Simulation summary

orthorhombic IrPdTe$_{3}$ in Cmc2$_{1}$, (010) surface, 10.4 Å thin film by DFT-r2SCAN -> surface energy 0.57 J/m²
C40 niobium disilicide in P6$_{4}$22, (11$\bar{2}$0) surface, 4.0 Å thin film by DFT-PBEsol -> surface energy 2.29 J/m²
ZrAg2In in P4mm, (110) surface, 4.5 Å film by r2SCAN+D3(BJ)-ATM -> surface energy 1.29 J/m²
In3NAsSb in Cm, (010) surface, 4.1 Å film by DFT-PBEsol -> surface energy 0.40 J/m²
hexagonal Al$_{3}$Pd$_{2}$PtZr$_{3}$ in P$\bar{6}$2m, (10$\bar{1}$0) surface, 6.0 Å thin film by WC (remark: doubtful: it includes the strain energy of another functional's geometry) -> surface energy 2.17 J/m²
GdScO3 in P21/m, (010) surface, 7.7 Å film by MACE-MPA-0 (machine-learned potential) -> surface energy 1.04 J/m²
NaAlSe2 in I4/mcm, (100) surface, 3.8 Å film by DFT-r2SCAN -> surface energy 0.19 J/m²
cubic CSc$_{6}$Si$_{2}$ in Fm$\bar{3}$m, (111) surface, 20.0 Å thin film by DFT-r2SCAN -> surface energy 1.25 J/m²
orthorhombic In$_{2}$LaRh in Cmcm, (001) surface, 15.8 Å thin film by r2SCAN+SOC (remark: doubtful: it includes the strain energy of another functional's geometry) -> surface energy 1.16 J/m²
zircon-type scandium orthovanadate, (110) surface, 7.2 Å thin film by PET-OMat-S (machine-learned potential) -> surface energy 0.68 J/m²
tetragonal Mg$_{2}$SrZn$_{2}$ in I4/mmm, (100) surface, 11.0 Å thin film by r2SCAN+rVV10 -> surface energy 0.91 J/m²
tetragonal Co$_{2}$GeRuSi$_{2}$ in P4mm, (110) surface, 8.1 Å thin film by DFT-HSE06 (remark: doubtful: it includes the strain energy of another functional's geometry) -> surface energy 1.22 J/m²
Ca2Pd2Au3 in C2/m, (001) surface, 6.4 Å film by DFT-PBEsol -> surface energy 1.27 J/m²
orthorhombic molybdenum diarsenide in Cmc2$_{1}$, (110) surface, 9.3 Å thin film by DFT-r2SCAN -> surface energy 1.57 J/m²
tetragonal ordered Mg$_{2}$In$_{2.5}$Ga$_{0.5}$ in P4/mmm, (110) surface, 9.1 Å thin film by PET-OMat-S (machine-learned potential) -> surface energy 0.46 J/m²
orthorhombic ordered In$_{0.8}$Ga$_{0.2}$N in Imm2, (100) surface, 5.2 Å thin film by DFT-HSE06 -> surface energy 1.54 J/m²
trigonal ordered ZrSb$_{0.5}$As$_{0.25}$P$_{0.25}$ in P$\bar{3}$m1, (11$\bar{2}$0) surface, 9.6 Å thin film by DFT-r2SCAN (remark: doubtful: it includes the strain energy of another functional's geometry) -> surface energy 1.54 J/m²
La2Cu3Ga6 in P-62m, (10-10) surface, 6.6 Å film by DFT-PBEsol -> surface energy 1.30 J/m²
InP in P42/mnm, (001) surface, 6.2 Å film by PET-MAD-S 1.6 (machine-learned potential) -> surface energy 0.76 J/m² [measured: InP (F-43m): surface energy 0.86 J/m² (single crystal, (110) face, indentation bend fracture)]
orthorhombic TiV$_{5}$ in Cmmm, (100) surface, 6.5 Å thin film by optB88-vdW (remark: doubtful: it includes the strain energy of another functional's geometry) -> surface energy 2.51 J/m²
monoclinic Br$_{4}$I$_{2}$K$_{2}$Ti in C2/m, (001) surface, 18.7 Å thin film by PET-OMat-S (machine-learned potential) -> surface energy 0.03 J/m²
tetragonal NiSi$_{2}$Ti in P4/nmm, (100) surface, 10.7 Å thin film by vdW-DF (remark: doubtful: it includes the strain energy of another functional's geometry) -> surface energy 1.94 J/m²
TeSe5 in C2, (100) surface, 21.1 Å film by DFT (LDA) (remark: doubtful: it includes the strain energy of another functional's geometry) -> surface energy 0.57 J/m²
orthorhombic F$_{5}$InTi in Imm2, (010) surface, 8.9 Å thin film by DFT-r2SCAN (remark: doubtful: it includes the strain energy of another functional's geometry) -> surface energy 0.02 J/m²